Within harmonic transition-state theory on rev-vdW-DF2, the reaction Rh(cyclo[CCH2CH2CHCHCH2CH2CH])(Cp)* → Rh(Cp)* + cyclo[CCH2CH2CHCHCH2CH2CH]* on Rh(211) (remark: this method missed its lab check on barriers; the barrier may be far too high, as the path may not begin at the reactant's lowest pose; only an estimate, as no saddle converged) is found to have a 200 °C forward rate constant, log10(k/s⁻¹) of -0.6, a 300 °C forward rate constant, log10(k/s⁻¹) of 1.7, a 400 °C forward rate constant, log10(k/s⁻¹) of 3.3 and a log10 k_b (s⁻¹ per site, unit coverages) at 300 °C of -0.3.

Within harmonic transition-state theory on r2SCAN+rVV10//rev-vdW-DF2, H–N bond scission of NH* to H* + N* over the Al/Sc termination of Al3Sc(111) (remark: the same calculation in rev-vdW-DF2 missed its lab check on barriers) is found to have a 200 °C forward rate constant, log10(k/s⁻¹) of -5.3, a 300 °C forward rate constant, log10(k/s⁻¹) of -2.0, a 400 °C forward rate constant, log10(k/s⁻¹) of 0.2 and a log10 k_b (s⁻¹ per site, unit coverages) at 300 °C of 1.3.

Within harmonic transition-state theory on RPBE//rev-vdW-DF2, the reaction CH2CHCHCH2* → CH2CHCHCH* + H* on Ru(10-11) is found to have a 200 °C forward rate constant, log10(k/s⁻¹) of 10.5, a 300 °C forward rate constant, log10(k/s⁻¹) of 11.0, a 400 °C forward rate constant, log10(k/s⁻¹) of 11.3, a log10 k_b (s⁻¹ per site, unit coverages) at 300 °C of 7.6 and a log10 of the reaction probability per gas-surface collision at 300 °C of 0.0.

surface decomposition of Mo(CH3NCH2)* to Mo* + CH3NCH2* over Mo(111) was studied in harmonic transition-state theory on RPBE//rev-vdW-DF2, where its 200 °C forward rate constant, log10(k/s⁻¹) equals 7.5, its 300 °C forward rate constant, log10(k/s⁻¹) equals 8.5, its 400 °C forward rate constant, log10(k/s⁻¹) equals 9.2 and its log10 k_b (s⁻¹ per site, unit coverages) at 300 °C equals 8.5.

c-[C(C)CCHCHCH]* → CCHCHCHCC* on Ir(211) was studied in harmonic transition-state theory on optB88-vdW//rev-vdW-DF2 (remark: the same calculation in rev-vdW-DF2 missed its lab check on barriers), where its 200 °C forward rate constant, log10(k/s⁻¹) equals -0.2, its 300 °C forward rate constant, log10(k/s⁻¹) equals 2.2, its 400 °C forward rate constant, log10(k/s⁻¹) equals 3.9 and its log10(k_rev/s⁻¹) at 300 °C equals 2.5.